1. Al replacing Ti at the Σ5 [001] tilt boundary with symmetric (210) boundary planes in NaCl-structure TiN, replacing Ti at the most compressed boundary site, coverage of one solute atom per 0.80 nm²: DFT (r2SCAN) (remark: not checked against measurements) segregation energy from substitutional solution in the TiN bulk (negative when the solute is bound) -0.02 eV
2. Al(CH3CH(CH2)CH3)2(Me-amd) adsorbed on Al-terminated θ-CuAl2(001), Me-amd: N,N'-dimethylacetamidinate: detailed balance with unit sticking on rev-vdW-DF2 (remark: this method missed its lab check on binding energies) log10 of the thermal desorption rate constant k<sub>des</sub> in s⁻¹ at 200 °C 1.7
3. a-InGaZnO (In:Ga:Zn = 2:3:1), O atom (bonded to 2 Ga and 1 Zn at 1.82 to 2.09 Å), undefected host, quenched structure no. 5: r2SCAN with semicore states (remark: such values missed their lab check; a learned potential made the glass) ¹⁷O quadrupole coupling constant (C_Q) 4.84 MHz
4. adsorbate-free Ag(111), Zn atom (in C2H5Zn; bonded to C, and to 3 Ag of the surface) of the adsorbed product of the step ZnEt2 → ZnEt* + Et*, θ = 0.87 nm⁻²: RPBE ΔSCF on r2SCAN+rVV10 geometries (remark: its lab check passed, but had no case like this; its calibration, in a metal, may not carry over; the product may have lower forms) Zn 2p3/2 BE (vs. E<sub>F</sub>, one-point calibration to experiment) 1021.48 eV